Computed values

With GGA-PBEsol, we obtain for a (100)-oriented BaSrSi₄ surface (#119) (4.5 Å film) a γ_surf of 0.84 J/m^2.

With GGA-PBE, we obtain for a (110)-oriented SiGeC₂ surface (#123) (4.2 Å film) a γ_surf of 0.90 J/m^2.